DFT results

- CrOsHgZn [P4mm], at 8 GPa: PBEsol atomic volume 14.6 A^3/atom